DFT results

HSE06 predicts that an As dangling bond (backed by two Ga and one As) with S in place of the As near the interface of Al2O3 on As-terminated GaAs(001) (1.2 Å into the GaAs from interface 2, the lower As-terminated (001) face of GaAs against Al2O3) (remark: one site in one model; shallow levels aren't counted) has an energetically favoured charge state with EF at the top of the GaAs valence band of 0.00 e and a charge state with the lowest formation energy for EF at the CBM of GaAs of -2 e. r²SCAN gives near-interfacial oxygen vacancy in the HfO2/GaAs(110) system (5.4 Å into the amorphous HfO2 from interface 1, the upper (110) face of GaAs against HfO2, at a site bonded to 3 Hf) (remark: one site in one model; shallow levels aren't counted; a lower structure may be missing) an energetically favoured charge state with EF at the top of the GaAs valence band of 2 e and a charge state with the lowest formation energy for EF at the CBM of GaAs of 0.00 e.